{"formula": "gaseous AlCl2(dmp)", "case": "name: dichloro(3-dimethylaminopropyl)aluminium", "xc": "ωB97M-V without VV10//ωB97X-D3(BJ)", "dipole moment [D]": 6.04}
{"formula": "hydrogenated a-SiCN containing 39 atom % H (Si₃₆N₂₂C₂₈H₅₄ supercell)", "case": "reaction Si-H + HF → Si-F + H2 of one molecule with one Si-H bond, one representative 1.49 Å bond, attacked Si coordinated by 1 H and 3 C, leaving H by 1 Si", "xc": "transition-state theory on r2SCAN+rVV10", "remark": "not checked against measurements; the glass is a bond-switching model; no tunnelling or back reaction", "lg A at 25 °C (prefactor A in s⁻¹, incl. ZPVE contribution)": 13.8, "log₁₀ k (k in s⁻¹, from the reactant complex, 400 °C)": 1.2, "log10 of the number of reactions per bond per second at 400 °C when equilibrated with the gas at 1 bar": -2.5, "lg A at 400 °C (prefactor A in s⁻¹, incl. ZPVE contribution)": 13.0, "log₁₀ k (k in s⁻¹, from the reactant complex, 900 °C)": 5.9, "log10 of the number of reactions per bond per second at 900 °C when equilibrated with the gas at 1 bar": 1.1}
{"formula": "decomposition of surface-bound Ni(cyclo-CCHCHCHCH)(NO) to adsorbed Ni(NO) and adsorbed cyclo-CCHCHCHCH on nickel (111)", "xc": "rev-vdW-DF2", "remark": "this method missed its lab check; a ligand is bound by another atom than usual; close to its periodic image, so may depend on the cell's size", "activation energy (Ea) relative to the adsorbed reactant state [eV]": 1.22}
{"formula": "diamond cubic Si", "sg": "Fd-3m", "case": "interstitial Co, charge +1, spin 1, about Td symmetry, nucleus: Co with 10 Si at 2.42 to 2.74 Å, part of the defect and with the most spin", "xc": "PBEsol on HSE06 geometries", "remark": "not checked against measurements", "cobalt-59 electric quadrupole coupling constant eQV_zz/h [MHz]": 0.00}
{"formula": "first intermediate in the aqueous cleavage of the Ge-N bond of Ge(OH)3-NHGe(OH)3 (a cluster model of the oxidised surface of a nitride of Ge) by HF", "case": "3 further explicit waters, etchant at 1 mol/L, associative path; at this point: adduct", "xc": "B3LYP-D4/C-PCM", "Ge(central)–N(leaving) bond length [angstrom]": 1.841, "Ge-F bond length (entering group) [angstrom]": 1.916, "new bond–leaving group bond angle [°]": 87}
{"formula": "CCHO on the (0001) surface of ruthenium", "xc": "rev-vdW-DF2", "sum of net atomic Bader charges over the adsorbate [e]": -0.89, "adsorption-induced work function change at a coverage of one adsorbate per 1.02 nm² [eV]": -0.05, "top harmonic vibrational frequency of the adsorbed species [1/cm]": 2996}
{"formula": "gas-phase reaction Li(iPr-amd) → Li + iPr-amd", "case": "iPr-amd: N,N'-diisopropylacetamidinato", "xc": "PBE0-D3(BJ)", "remark": "not checked against measurements", "bond dissociation enthalpy at 298 K [kJ/mol]": 352.6, "reaction entropy at a temperature of 298 K and a pressure of 1 bar [J/(mol K)]": 130}
{"formula": "Y₃InC", "sg": "Pm-3m, No. 221", "case": "cell and coordinates from the r²SCAN meta-GGA", "xc": "LAK", "remark": "its Fermi surface is small, so slight doping could change this greatly", "vF (Fermi-surface average) [×10⁵ m/s]": 3.16}
{"formula": "amorphous InGaZnO_x (In/Ga/Zn molar ratio 2/1/2)", "case": "O atom (neighbours Ga at 1.93 Å (which has 4 O), Zn at 1.98 Å (4 O), Zn at 1.99 Å (5 O), In at 2.17 Å (6 O); 2.52 Å from the defect) at an O vacancy (charge 0; the missing O was bonded to 1 In, 1 Ga and 2 Zn; nearest metals Zn at 1.5 Å, Ga at 1.7 Å, In at 1.9 Å, Zn at 2.6 Å and Zn at 3.6 Å)", "xc": "LAK on r2SCAN geometries", "remark": "such values missed their lab check; a learned potential made the glass", "¹⁷O NMR quadrupolar coupling parameter C_Q [MHz]": -0.63, "asymmetry ηQ of the quadrupole coupling tensor": 0.85}
{"formula": "180° domain boundary on (10-10) in wurtzite ZnO", "case": "zigzag polarity-inversion boundary (IDB*), +2% strain along both axes perpendicular to the polar axis", "xc": "HSE06 on r2SCAN+rVV10 geometries", "remark": "not checked against measurements", "domain wall energy per unit area [mJ/m²]": 128.4, "areal energy barrier for rigid domain-wall motion by one step [mJ/m²]": 174.9}
{"formula": "clean (0001) surface of cobalt", "case": "In atom (in CH3In; bonded to C, and to 3 Co of the surface) of reacted InMe3 (split into CH3In (on Co) and 2 × CH3 (on Co)), surface coverage 1.19 nm⁻²", "xc": "r2SCAN ΔSCF on r2SCAN+rVV10 geometries", "remark": "its lab check passed, but had no case like this; its calibration, in a metal, may not carry over; other products may be lower", "In 3d5/2 core-electron binding energy (CEBE) from EF on a scale anchored to one measured line [eV]": 443.98}
{"formula": "gaseous SiH2Ph", "case": "name: dihydrido(phenyl)silicon", "xc": "ωB97M-V without VV10//ωB97X-D3(BJ)", "remark": "not checked against measurements", "α_iso (static, electronic) [Å³]": 15.8}
{"formula": "unimolecular decomposition of gaseous Mn(CO)⁺ to CO⁺ and atomic manganese", "xc": "ωB97M-V//ωB97X-D3(BJ)", "remark": "not checked against measurements", "0 K dissociation energy [eV]": 7.10}
{"formula": "SiH(NMe2)3 adsorbed on a free monolayer of h-BN", "case": "coverage 0.74 per nm², intact", "xc": "rev-vdW-DF2//r2SCAN+rVV10", "remark": "not checked against measurements", "E_ads (negative for stable adsorption) [eV]": -0.52}
{"formula": "a-Ta₂O₅ (4.7 OH/nm²)", "case": "reaction O-H* + Mo(PhEt)2 → O-Mo(PhEt)(PhEt·H)* (Mo(PhEt)2 = bis(ethylbenzene)molybdenum), slab cell with a surface area of 1.27 nm²", "xc": "optB88-vdW//r2SCAN+rVV10", "remark": "r2SCAN+rVV10 missed its lab check on barriers; a lower path may exist; crowded by its periodic images; one patch of a glass that a learned potential made; the slab has a lower form", "energy barrier with respect to the adsorbed state [eV]": 1.15, "energy of the transition state with respect to the separated reactants [eV]": -0.44}
{"formula": "aqueous-phase reaction between Si(OH)(NH₂)₃ and H₃PO₄ giving Si(OH)(NH₂)₂(OP(O)(OH)₂) and NH₃", "case": "purely implicit solvation in pure water, undissociated molecules at 1 M", "xc": "LC-ωPBE-D3(BJ)/SMD//B3LYP-D4", "remark": "checked against only a few measurements", "ΔrG(25 °C) [kJ/mol]": -77.8}